First-principles data

Formula; Symmetry; Case; Functional; Isomer shift against a source in SmPd3 (Gd) [mm/s]; Quadrupole coupling (Gd) [mm/s]; Field gradient Vzz (Gd) [×10²¹ V/m²]; Field gradient's asymmetry (Gd)
Tl3GdI6; C2; 155Gd Mössbauer spectrum; r²SCAN+rVV10; 0.54; 0.38; 0.87; 0.43
Sr2GdRuO6; C2/m; 155Gd Mössbauer spectrum; DFT-r2SCAN; 0.43; -2.50; -5.68; 0.35